ordered Sc<sub>0.125</sub>Al<sub>0.875</sub>N (Cm, no. 8), Ir on the Sc site, chemically ordered alloy; HSE06; distance from the Ir atom to its nearest neighbour, N (charge -1) 2.08 Å; displacement of the Ir atom from the lattice site (charge -1) 0.22 Å; distance from the Ir atom to its nearest neighbour, N (charge -2) 2.02 Å; displacement of the Ir atom from the lattice site (charge -2) 0.54 Å; distance from the Ir atom to its nearest neighbour, N (charge -3) 2.06 Å; displacement of the Ir atom from the lattice site (charge -3) 0.61 Å
BN (boron nitride) (F-43m, no. 216), Ir on the B site; HSE06; distance from the Ir atom to its nearest neighbour, N (charge -1) 1.91 Å; displacement of the Ir atom from the lattice site (charge -1) 0.00 Å; distance from the Ir atom to its nearest neighbour, N (charge -2) 1.91 Å; displacement of the Ir atom from the lattice site (charge -2) 0.10 Å